Calculated properties

When GaInS₃ (Cmc2₁) is calculated with r²SCAN+D3(BJ), the harmonic average of the effective mass of holes over crystal directions is 0.805 mₑ.

We ran SOGGA11 on Sc4Co3 (R-3m) and found that its ΔEf is -0.31 eV per atom.

When NbCu₃Se₄ (I-42m) is calculated with r²SCAN, the ΔEf is -0.46 eV per atom.

When Mn₂Sb₃ (R-3c) is calculated with PET-OMat-S (machine-learned potential) (remark: without LO-TO splitting), the top zone-centre optical mode is 238 cm⁻¹.

We ran DFT-LDA on C15 Ni₂Sc and found that its DOS near EF (about ±0.2 eV) is 0.668 states/eV per atom.

We ran GGA-PBEsol on W₇Ta (C2/m) and found that its ΔEf is -0.05 eV per atom.

When Al₄Ti₈CN₃ (P-3m1) (-2% uniaxial strain along [1-100]) is calculated with PET-MAD-S 1.6 (machine-learned potential), the strain energy is 4.562 meV atom⁻¹ and the uniaxial normal stress (compression negative) is -5.496 GPa.

We ran GGA-PBEsol on Sn₃Cu₆AgNi₂ (Imm2) and found that its DOS near EF (about ±0.4 eV) is 0.393 states/eV per atom.